Computed values

Compound & System & Method & Remark & Result \\
\hline
Ru(0001)-p(2×2)-O (θ = 1/4, hcp sites) & surface Ru atom (bonded to 9 Ru, and to C and Al of the adsorbate; 1.1 Å below the adsorbate-free surface's top heavy atom) beside reacted AlMe3 (split into C2H6Al (on O and Ru) and CH3 (on Ru)), coverage 0.99 per nm² & PBEsol ΔSCF on r2SCAN+rVV10 geometries & its lab check passed, but had no case like this; other products may be lower & Ru 3d5/2 binding energy (referenced to the Fermi level, calibrated to one measured line) 279.72 eV; XPS chemical shift of Ru 3d5/2 from the substrate component -0.27 eV \\
the gas-phase reaction Si(NHEt)(OMe)3 → SiH(OMe)3 + HN=CHMe & - & transition-state theory on ωB97M(2)//PBE0-D3(BJ) & not checked against measurements & lg(k∞/s⁻¹) at T = 200 °C -22.8; lg(k∞/s⁻¹) at T = 300 °C -16.5; lg(k∞/s⁻¹) at T = 400 °C -12.1 \\
clean GaAs(001)-β2(2×4) & reaction AsH3(g) → AsH2* + H* (dissociative adsorption) at the two atoms of one dimer (bare As and bare As), the dimer is a top one, 2.55 nm² cell & RPBE//r2SCAN+rVV10 & r2SCAN+rVV10 missed its lab check on barriers; a higher saddle may lie on the way & ETS relative to separated reactants 1.88 eV; backward reaction barrier 0.38 eV \\
amorphous indium gallium zinc oxide with an atomic ratio of In:Ga:Zn = 4:2:3 & Zn atom (bonded to 4 O; 3.28 Å from the defect) at interstitial H (charge -1; as H on metal; nearest metals In at 1.8 Å, In at 2.0 Å, Ga at 2.8 Å, Zn at 3.3 Å and Zn at 3.4 Å) & LAK on r2SCAN geometries & such values missed their lab check; a learned potential made the glass; usually not the lowest form at this charge; includes a lasting rearrangement of the glass & electric quadrupole interaction constant C_Q(⁶⁷Zn) 27.7 MHz \\